DFT results

Ti-Ni-Ir compound TiNiIr [P6₃/mmc, No. 194] by r2SCAN meta-GGA => reflectivity (450 nm) 58 %, reflectivity (550 nm) 54 %, reflectivity (633 nm) 52 %, reflectivity (650 nm) 53 %
Hf-Al-Sn compound Hf₅AlSn₂ [I4/mcm, No. 140] by r2SCAN meta-GGA => reflectivity (450 nm) 44 %, reflectivity (550 nm) 44 %, reflectivity (633 nm) 49 %, reflectivity (650 nm) 49 %
Ti3NbS8 [R-3m] by r2SCAN+rVV10 => reflectivity (450 nm) 22 %, reflectivity (550 nm) 41 %, reflectivity (633 nm) 45 %, reflectivity (650 nm) 45 %
TiIrGa [P-62m] by r2SCAN meta-GGA => reflectivity (450 nm) 56 %, reflectivity (550 nm) 57 %, reflectivity (633 nm) 58 %, reflectivity (650 nm) 58 %